First-principles data

vdW-DF3-opt1 predicts that the (100) orthorhombic Mg$_2$InBi surface (No. 59) (slab thickness = 8.0 Å) (remark: doubtful: it includes the strain energy of another functional's geometry) has a surface energy γ of 0.42 J m⁻². PBEsol gives the (001) surface of Co2Ni3Al2 (C2/m) (11.2 Å film) a surface energy γ of 3.08 J m⁻². HSE06 predicts that Cu substituting for Ni (site 2 of 7) in PdNi7Ge4 (Pm) (1 in 14) has a density of states within about 0.4 eV of the Fermi energy of 0.282 states/eV per atom. r²SCAN gives the (101) tetragonal Ti$_3$Mo$_2$Zn surface (No. 123) (slab thickness = 12.0 Å) an average nearest-neighbour interatomic distance of 2.603 Å, a vertical distance between the film's topmost and bottommost nuclei of 10.57 Å and a shortest interatomic distance of 2.454 Å. rev-vdW-DF2 predicts that monoclinic Pt$_3$SSe$_2$Te$_3$ (No. 8) (remark: doubtful: it includes the strain energy of another functional's geometry) has a formation enthalpy of -0.32 eV atom⁻¹. DSH gives a neutral P-on-Ga antisite in GaAl3P3As (Amm2) (32-atom cell) a calculated largest eigenvalue gap in the neighborhood of the Fermi level of 0.957 eV and a calculated highest occupied to lowest unoccupied eigenvalue gap of 0.367 eV. r2SCAN+D3(BJ) predicts that the (010) orthorhombic In$_3$Al$_2$As$_4$Sb surface (No. 44) (slab thickness = 8.5 Å) has a calculated min. direct gap of 1.098 eV. PBEsol predicts that CaMnRuP2 (F222) has a volume of 15.1 Å³/atom. PET-MAD-S 1.6 (machine-learned potential) gives tetragonal BaZn$_2$AlSn (No. 107) a C$_{44}$ of 4.60 GPa, a Poisson's ratio (Hill) of 0.367, a v$_L$ (polycrystal) of 3.350 km/s, a polycrystalline shear wave velocity of 1.537 km/s and a Debye temperature derived from elastic moduli of 178.8 K. SG4 predicts that Sn substituting for As in Cu3AsS2Se2 (Fmm2) (1 in 4) (remark: doubtful: it includes the strain energy of another functional's geometry) has a substitution energy of -1.12 eV. LDA gives the Hf$_{\mathrm{Ru}}$ defect in hexagonal Ru$_2$B$_3$ (No. 194) (1 out of 16) (remark: doubtful: it includes the strain energy of another functional's geometry) a substitution energy of 0.84 eV. HSE06 gives the B$_{\mathrm{C}}$ defect in gamma-MoC (1 out of 18) a substitution energy of 0.77 eV. r²SCAN gives monoclinic HfTiGaSi$_2$ (No. 8) a calculated electronic band gap of 0.00 eV. PET-OMAD-S (machine-learned potential) gives monoclinic Sr$_3$Al$_2$Ge$_4$ (No. 12) a formation enthalpy of -0.54 eV atom⁻¹. r2SCAN+rVV10 predicts that monoclinic Y$_2$GeO$_5$ (No. 15) has a formation enthalpy of -3.23 eV atom⁻¹. HSE06 predicts that the (100) tetragonal SrRuGe$_3$ surface (No. 107) (slab thickness = 11.1 Å) has a work function of 3.80 eV.